| compound | system | functional | remark | log10(k∞,max/s⁻¹) at 200 °C | log10(k∞,max/s⁻¹) at 300 °C | log10(k∞,max/s⁻¹) at 400 °C |
|---|---|---|---|---|---|---|
| the gas-phase reaction YCl → Y + Cl | - | a collision-limit estimate on ωB97M-V//PBE0-D3(BJ) | not checked against measurements | -41.1 | -31.3 | -24.4 |
| the gas-phase reaction TiCl3(Me-amd) → TiCl3 + Me-amd | Me-amd: N,N'-dimethylacetamidinato | a collision-limit estimate on ωB97M-V//PBE0-D3(BJ) | not checked against measurements; unsure, as CCSD(T) disagrees | -16.5 | -10.3 | -6.0 |
| gas-phase reaction GaH2(OtBu) → GaH(OtBu) + H | - | a collision-limit estimate on ωB97M(2)//PBE0-D3(BJ) | not checked against measurements | -19.8 | -13.4 | -8.9 |
| gas-phase reaction WCl5(OMe2) → WCl5 + Me2O | - | a collision-limit estimate on PBE0-D3(BJ) | not checked against measurements; spin-orbit coupling is treated only roughly | 10.2 | 11.5 | 12.4 |
| the gas-phase reaction CrF → Cr + F | - | a collision-limit estimate on ωB97M(2)//PBE0-D3(BJ) | not checked against measurements | -38.8 | -29.4 | -22.8 |
| the gas-phase reaction P(OtBu)3 → P(OtBu)2 + OtBu | - | a collision-limit estimate on ωB97M(2)//PBE0-D3(BJ) | not checked against measurements | -21.6 | -14.2 | -8.9 |
| the gas-phase reaction BH3(NH2Me) → BH3 + MeNH2 | - | a collision-limit estimate on PBE0-D3(BJ) | not checked against measurements | 1.1 | 4.0 | 6.0 |
| the gas-phase reaction AsMe2(NCO) → AsMe2 + NCO | - | a collision-limit estimate on ωB97M-V//PBE0-D3(BJ) | not checked against measurements | -18.8 | -12.3 | -7.8 |
| gas-phase reaction TeCl(OSiMe3) → TeCl + OSiMe3 | - | a collision-limit estimate on PBE0-D3(BJ) | not checked against measurements; spin-orbit coupling is treated only roughly | -11.2 | -6.0 | -2.4 |
| gas-phase reaction [SrH2]2 → 2 SrH2 | - | a collision-limit estimate on ωB97M(2)//PBE0-D3(BJ) | not checked against measurements | -9.0 | -4.4 | -1.2 |
| gas-phase reaction HfCl3(Me-amd) → HfCl2(Me-amd) + Cl | Me-amd: N,N'-dimethylacetamidinato | a collision-limit estimate on ωB97M-V//PBE0-D3(BJ) | not checked against measurements | -39.6 | -29.8 | -23.0 |
| the gas-phase reaction ReCl(CO)5 → ReCl(CO)4 + CO | - | a collision-limit estimate on CCSD(T)//PBE0-D3(BJ) | not checked against measurements | 5.1 | 7.4 | 9.0 |
| gas-phase reaction W(SiMe3)Cl5 → WCl5 + SiMe3 | - | a collision-limit estimate on ωB97M(2)//PBE0-D3(BJ) | not checked against measurements; spin-orbit coupling is treated only roughly | 2.0 | 5.0 | 7.0 |
| gas-phase reaction ZnMe(NMe2) → ZnMe + NMe2 | - | a collision-limit estimate on r2SCAN-D4//PBE0-D3(BJ) | not checked against measurements | -11.2 | -6.0 | -2.4 |
| gas-phase reaction Ca(C5Me5)2 → Ca(C5Me5) + C5Me5 | - | a collision-limit estimate on PBE0-D3(BJ) | not checked against measurements | -16.2 | -9.7 | -5.1 |
| gas-phase reaction HfH(NMe2)3 → HfH(NMe2)2 + NMe2 | - | a collision-limit estimate on r2SCAN-D4//PBE0-D3(BJ) | not checked against measurements | -22.2 | -14.8 | -9.7 |
| the gas-phase reaction CuCl(PEt3) → CuCl + PEt3 | - | a collision-limit estimate on ωB97M-V//PBE0-D3(BJ) | not checked against measurements; unsure, as CCSD(T) disagrees | -5.9 | -1.7 | 1.2 |
| gas-phase reaction Ir(Me-amd)(CO)2 → Ir(Me-amd)(CO) + CO | Me-amd: N,N'-dimethylacetamidinato | a collision-limit estimate on ωB97M-V//PBE0-D3(BJ) | not checked against measurements | -10.6 | -5.5 | -2.0 |
| the gas-phase reaction SiMeF3 → SiMeF2 + F | - | a collision-limit estimate on CCSD(T)//PBE0-D3(BJ) | not checked against measurements | -58.0 | -44.7 | -35.4 |
| gas-phase reaction Si(NMe2)3(NC4H8) → Si(NMe2)3 + NC4H8 | NC4H8: pyrrolidino | a collision-limit estimate on ωB97M(2)//PBE0-D3(BJ) | not checked against measurements | -24.9 | -16.9 | -11.3 |
| gas-phase reaction Bi(iPr)3 → Bi(iPr)2 + iPr | - | a collision-limit estimate on ωB97M(2)//PBE0-D3(BJ) | not checked against measurements | -1.0 | 2.7 | 5.3 |
| gas-phase reaction [GaCl2(SH)]2 → 2 GaCl2(SH) | - | a collision-limit estimate on ωB97M-V//PBE0-D3(BJ) | not checked against measurements | 6.9 | 9.2 | 10.9 |
| the gas-phase reaction PEt2 → PEt + Et | - | a collision-limit estimate on CCSD(T)//PBE0-D3(BJ) | not checked against measurements | -9.9 | -4.7 | -1.0 |
| the gas-phase reaction [Al(NEtMe)3]2 → 2 Al(NEtMe)3 | - | a collision-limit estimate on r2SCAN-D4//PBE0-D3(BJ) | not checked against measurements | 0.3 | 4.0 | 6.7 |